First-principles data

Gd2H2I3Cl in P3m1 / r2SCAN+rVV10 / mean net atomic charge of Gd from Bader analysis: 1.86 e / mean net atomic charge of H from Bader analysis: -0.62 e / mean net atomic charge of I from Bader analysis: -0.59 e / mean net atomic charge of Cl from Bader analysis: -0.73 e